DFT results

With HSE06+SOC, we obtain for the interface of GaAs with AlP, (001) orientation, at the in-plane lattice constant of Al0.5Ga0.5As a barrier height for electrons going from GaAs to AlP of -0.329 eV, a barrier height for holes going from GaAs to AlP of 0.914 eV, a calculated Eg(GaAs) of 1.29 eV and a calculated Eg(AlP) of 1.87 eV.
Calculations on the interface of In0.625Ga0.375As0.9375P0.0625 with InAlAs (In fraction 0.4375), (001) orientation, at the in-plane lattice constant of InP with HSE06+SOC yield a barrier height for electrons going from In0.625Ga0.375As0.9375P0.0625 to In0.4375Al0.5625As of 0.651 eV, a barrier height for holes going from In0.625Ga0.375As0.9375P0.0625 to In0.4375Al0.5625As of 0.282 eV, a calculated Eg(In0.625Ga0.375As0.9375P0.0625) of 0.595 eV and a calculated Eg(In0.4375Al0.5625As) of 1.53 eV.
With a dielectric-dependent hybrid+SOC, we obtain for AgNbO3/CaSn0.5Ge0.5O3 on SrTiO3(001) (remark: this method failed a lab check: barrier for electrons) a barrier height for electrons going from AgNbO3 to CaSn0.5Ge0.5O3 of 1.02 eV.
Calculations on the interface of GeSn (Sn fraction 0.125) with SiGe (Ge fraction 0.75), (001) orientation, at the in-plane lattice constant of Si0.5Ge0.5 with HSE06+SOC yield a barrier height for electrons going from Ge0.875Sn0.125 to Si0.25Ge0.75 of 0.0396 eV, a barrier height for holes going from Ge0.875Sn0.125 to Si0.25Ge0.75 of 0.515 eV and a calculated Eg(Si0.25Ge0.75) of 0.848 eV.
Calculations on the interface of SiSn (Sn fraction 0.09375) with SiGe (Ge fraction 0.40625), (001) orientation, at the in-plane lattice constant of Si0.78125Ge0.21875 with HSE06+SOC yield a barrier height for electrons going from Si0.90625Sn0.09375 to Si0.59375Ge0.40625 of 0.170 eV, a barrier height for holes going from Si0.90625Sn0.09375 to Si0.59375Ge0.40625 of -0.0350 eV, a calculated Eg(Si0.90625Sn0.09375) of 0.804 eV and a calculated Eg(Si0.59375Ge0.40625) of 0.939 eV.
With HSE06+SOC, we obtain for the interface of Ge with GaAsSb (Sb fraction 0.1875), (110) orientation, at the in-plane lattice constant of GaAs (remark: this method failed a lab check: barrier for electrons) a barrier height for electrons going from Ge to GaAs0.8125Sb0.1875 of 0.0621 eV.
With a dielectric-dependent hybrid+SOC, we obtain for NaSbO3/PbTiO3 on LaGaO3(001) (remark: this method failed a lab check: barrier for electrons) a barrier height for electrons going from NaSbO3 to PbTiO3 of 0.968 eV.
Calculations on Zn0.5625Cd0.4375Se/Zn0.25Mg0.75Se0.75Te0.25 on Zn0.625Cd0.375Se(001) with HSE06+SOC yield a barrier height for electrons going from Zn0.5625Cd0.4375Se to Zn0.25Mg0.75Se0.75Te0.25 of 0.751 eV, a barrier height for holes going from Zn0.5625Cd0.4375Se to Zn0.25Mg0.75Se0.75Te0.25 of 0.0182 eV, a calculated Eg(Zn0.5625Cd0.4375Se) of 1.80 eV and a calculated Eg(Zn0.25Mg0.75Se0.75Te0.25) of 2.57 eV.